First-principles data

At the r2SCAN meta-GGA level, monoclinic ZrTaO4(11-1) surface (space group P21/c) shows an adsorption energy E_ads of S at the r2SCAN level of -2.27 eV.
According to r2SCAN+rVV10, against HSE06's band edges, Ta_Mo in orthorhombic Mo2SiS6 (space group Cmm2) has a Ta acceptor level above the valence band maximum of 0.29 eV and a deepest defect level measured from the nearest band edge of 0.29 eV.
According to r2SCAN+rVV10, HgZnBeTe3 (space group C2221) has a magnetic moment per atom of 0.00 Bohr magnetons per atom.
At the r2SCAN meta-GGA level, monoclinic Pb2Si2O7(110) surface (space group C2) (remark: may be polar) shows a surface energy γ of 0.84 J m-2.
At the DFT (PBEsol) level, palmierite-type Ba3Nb2O8(01-15) surface shows a surface energy γ of 0.57 J m-2.
At the HSE06 hybrid DFT level, Sr2ZnHfO5 (space group Ima2) shows a theoretical smallest direct gap of 4.60 eV.
According to r2SCAN+rVV10, orthorhombic TeSO5 (space group P212121) has a calculated density of 4.34 g/cm³, an E_compound − E_competing phases of 10 meV atom⁻¹ and an E_coh per atom of 4.09 eV per atom.
According to r2SCAN+rVV10, YAcSe3 (space group Cmcm) has a calculated density of 6.41 g/cm³, an E_compound − E_competing phases of -7 meV atom⁻¹ and an E_coh per atom of 5.57 eV per atom.
At the r2SCAN meta-GGA level, tetragonal VCr4 (space group I4/m) shows an elastic shear modulus of 95 GPa and a Young's modulus (Y) of 224 GPa.
At the r2SCAN meta-GGA level, tetragonal Ti6Al2N (space group I4/mmm) shows a formation energy of -0.69 eV per atom.
At the r2SCAN+rVV10 level, monoclinic Tl2ThTe3(001) surface (space group C2/m) shows a surface energy γ of 0.30 J m-2.
At the DFT (PBEsol) level, trigonal Co3Ir2Zn2Ga4 (space group P-3m1) shows a bulk modulus of 181 GPa.